DFT results

At the GGA-PBE level, Ir₂GaSb (#187) ([112̄0], [11̄00] shear strain component = +4.5%) shows a DOS near EF (about ±0.2 eV) of 0.401 states/eV per atom, an average Fermi velocity of 7.251 10⁵ m/s, a strain energy per atom of 4.283 meV/atom and a stress in shear of 1.601 GPa.
At the GGA-PBE level, ScAgC2 (P4/nmm) shows a DOS near EF (about ±0.2 eV) of 0.219 states/eV per atom.
According to LDA, Hf₂ZrCN₂ (#107) has a DOS near EF (about ±0.2 eV) of 0.242 states/eV per atom.
According to GGA-PBE, TiPtSi₂ (#31) (-1.5% (001) biaxial strain) has a DOS near EF (about ±0.2 eV) of 0.439 states/eV per atom, a strain energy per atom of 5.288 meV/atom and a mean in-plane stress (negative in compression) of -3.818 GPa.
At the r²SCAN+rVV10 level, CoZr₃Ni₂Si₃ (#156) shows a DOS near EF (about ±0.2 eV) of 0.540 states/eV per atom.
At the GGA-PBE level, Ti₄Rh₅Ni (#123) shows a DOS near EF (about ±0.2 eV) of 1.011 states/eV per atom and a near-EF spin polarization of -9.75 %.
According to GGA-PBEsol, Na₂MgCd (#194) has a DOS near EF (about ±0.2 eV) of 0.506 states/eV per atom.
At the GGA-PBEsol level, Al₂RuFeO₆ (#12) shows a DOS near EF (about ±0.2 eV) of 0.647 states/eV per atom, a near-EF spin polarization of -15.77 % and a largest single-site spin moment (m_max) of 2.509 μ_B.
According to SCAN, SrAgNiAs2 (I-4m2) (+2% biaxial strain in the (001) plane) has a DOS near EF (about ±0.2 eV) of 0.346 states/eV per atom.
According to GGA-PBE, TaNbSe₅ (#107) has a DOS near EF (about ±0.2 eV) of 0.538 states/eV per atom.
At the r²SCAN level, Li2AuBi (F-43m) shows a DOS near EF (about ±0.2 eV) of 0.110 states/eV per atom.
According to BLYP, HfTiSi2 (P21/m) (+2% uniaxial strain along [010]) has a DOS near EF (about ±0.2 eV) of 0.258 states/eV per atom.
At the LDA level, AgIn3 (Immm) shows a DOS near EF (about ±0.2 eV) of 0.377 states/eV per atom.
At the optB88-vdW level, TaReSe4 (P-6m2) (at 1 GPa) shows a DOS near EF (about ±0.2 eV) of 0.770 states/eV per atom.
At the vdW-DF-C09 level, barium iron niobate (Ba₂FeNbO₆) (#123) shows a DOS near EF (about ±0.2 eV) of 0.256 states/eV per atom, a near-EF spin polarization of -44.47 % and a largest single-site spin moment (m_max) of 3.288 μ_B.
At the optB88-vdW level, AuAg₄In₃ (#187) (remark: doubtful) shows a DOS near EF (about ±0.2 eV) of 0.341 states/eV per atom.
At the WC level, TaZn2 (Fd-3m) shows a DOS near EF (about ±0.2 eV) of 0.377 states/eV per atom.
According to r²SCAN, Mn6NiAlC2 (P4/mmm) has a DOS near EF (about ±0.2 eV) of 0.394 states/eV per atom, a near-EF spin polarization of -4.02 % and a largest single-site spin moment (m_max) of 2.925 μ_B.
At the GGA-PBEsol level, a sheet of Sc₄COCl₄ (in-plane εxx = εyy = +0.75%) shows a DOS near EF (about ±0.2 eV) of 0.305 states/eV per atom, a strain energy per atom of 0.948 meV/atom and an average in-plane stress σ2D (+ tensile, − compressive) of 1.238 N/m.
At the LAK level, TiIn (#123) (+1.5% strain along [100], no Poisson relaxation) shows a DOS near EF (about ±0.2 eV) of 0.663 states/eV per atom and an average Fermi velocity of 4.345 10⁵ m/s.
At the GGA-PBEsol level, Mo₃Ni (#221) shows a DOS near EF (about ±0.2 eV) of 0.812 states/eV per atom, an average Fermi velocity of 5.217 10⁵ m/s, a directionally averaged bare plasma frequency of 7.654 eV, a ρ0λ averaged over transport directions of 5.886 10⁻¹⁶ Ω m², a VRH shear modulus G of 89.15 GPa and an E_Hill of 240.3 GPa.
At the r²SCAN level, a sheet of niobium diselenide (NbSe₂) shows a DOS near EF (about ±0.2 eV) of 0.932 states/eV per atom and an average two-dimensional elastic modulus E2D of 84.36 N/m.
According to GGA-PBE, NbNiSi (#216) (constrained to the MoNiSi lattice) has a DOS near EF (about ±0.2 eV) of 0.911 states/eV per atom, an average Fermi velocity of 3.184 10⁵ m/s and a largest single-site spin moment (m_max) of 0.000 μ_B.
According to GGA-PBEsol, a sheet of TiSSe (in-plane εxx = εyy = +2%) has a DOS near EF (about ±0.2 eV) of 0.215 states/eV per atom, a strain energy per atom of 4.640 meV/atom and an average in-plane stress σ2D (+ tensile, − compressive) of 1.533 N/m.
According to GGA-PBE, Ag₂Cu₃NiSn₂ (#160) (external pressure of 3 GPa) has a DOS near EF (about ±0.2 eV) of 0.334 states/eV per atom.
At the r²SCAN level, Sn₂Si₂CGe₃ (#6) shows a DOS near EF (about ±0.2 eV) of 0.024 states/eV per atom.
According to LDA, TaAl₂ (#65) has a DOS near EF (about ±0.2 eV) of 0.443 states/eV per atom.
At the GGA-PBE level, AgCuIn (#107) shows a DOS near EF (about ±0.2 eV) of 0.267 states/eV per atom and an average Fermi velocity of 11.70 10⁵ m/s.
According to LDA, ZnSiSb₂ (#156) (+3.6% strain along [0001], no Poisson relaxation) has a DOS near EF (about ±0.2 eV) of 0.295 states/eV per atom, a strain energy per atom of 11.48 meV/atom and a uniaxial stress (tension positive) of 3.587 GPa.
At the GGA-PBE level, NiAs-type molybdenum mononitride (#194) shows a DOS near EF (about ±0.2 eV) of 0.485 states/eV per atom and an average Fermi velocity of 6.714 10⁵ m/s.
At the GGA-PBEsol level, ThPt₅ (#191) shows a DOS near EF (about ±0.2 eV) of 0.756 states/eV per atom.
At the GGA-PBE level, B2 CoGa (Pm-3m) (on the lattice of CoAl) shows a DOS near EF (about ±0.2 eV) of 0.597 states/eV per atom, an average Fermi velocity of 2.609 10⁵ m/s, a largest single-site spin moment (m_max) of 0.000 μ_B, a directionally averaged bare plasma frequency of 4.196 eV and a ρ0λ averaged over transport directions of 13.98 10⁻¹⁶ Ω m².